First-principles data

ωB97X-D3(BJ) predicts that gaseous GaHMeCl⁻ (doublet, anion of: chlorohydrido(methyl)gallium) has a Hirshfeld-partitioned spin population of the methyl fragment of 0.11 and a Hirshfeld spin population on the Cl atom of 0.06.
ωB97X-D3(BJ) predicts that gaseous Ru(EtCp)Me(CO)⁻ (doublet, anion of: carbonyl(ethylcyclopentadienyl)(methyl)ruthenium) has a Hirshfeld-partitioned spin population of the methyl fragment of 0.04 and an unpaired spin population on the carbon monoxide ligand from Hirshfeld analysis of 0.06.
ωB97X-D3(BJ) gives gaseous GeHMeCl2⁺ (doublet, cation of: dichloro(methyl)germane) a Hirshfeld-partitioned spin population of the methyl fragment of 0.00 and an unpaired spin population on each chlorine from Hirshfeld analysis of 0.50.
ωB97X-D3(BJ) gives gaseous InHMeCl⁻ (doublet, anion of: chlorohydrido(methyl)indium) a Hirshfeld-partitioned spin population of the methyl fragment of 0.11 and a Hirshfeld spin population on the Cl atom of 0.05.